First-principles data

ZrTi4N2 [R-3m] was studied in r2SCAN, where its density of states within about 0.4 eV of the Fermi energy equals 0.873 states/eV per atom.